Simulation summary

## hexagonal Nb5Ge3, r2SCAN-relaxed structure
PBEsol + Boltzmann transport with a constant mean free path results
remark: not checked against measurements
three-axis average of the transverse orbital MR at a field-mean free path product of 100 T nm: 5.3 %
three-axis average of the transverse orbital MR at a field-mean free path product of 1000 T nm: 96 %
orbital Δρ_∥/ρ_0 averaged over three axes at Bℓ = 100 T·nm: 2.5 %
orbital Δρ_∥/ρ_0 averaged over three axes at Bℓ = 1000 T·nm: 38 %

## ion-pair process e⁻ + BCl(NH3) → [BCl]⁻ + [NH3]⁺ + e⁻ (gas phase)
ωB97M-V//ωB97X-D3(BJ) results
remark: not checked against measurements
reaction threshold energy from thermochemistry at 0 K: 10.46 eV

## CH4 adsorbed on Al-terminated θ-CuAl2(001) precovered with 8.2 CH3 per nm², 1.46 nm² cell
r2SCAN+rVV10//rev-vdW-DF2 results
remark: the same calculation in rev-vdW-DF2 missed its lab check on clean surfaces
adsorbate binding energy (negative = attractive): -0.13 eV
change in adsorption energy relative to the clean surface (positive = weaker binding): -0.01 eV

## InAs (F-43m) with Te on 1.56% of the As sites (2.8×10²⁰ cm⁻³), periodic array of neutral dopants, at the undoped r2SCAN+rVV10 lattice, no spin-orbit coupling
TASK on r2SCAN geometries results
remark: the same calculation in HSE06 missed its lab check
Burstein–Moss shift of the undoped host at the same electron concentration in the rigid-band approximation: 1.230 eV
m*_opt (undoped host, rigid bands, same electron concentration): 0.255 mₑ
bare plasma energy for the same number of electrons in the rigid bands of the undoped host: 1.23 eV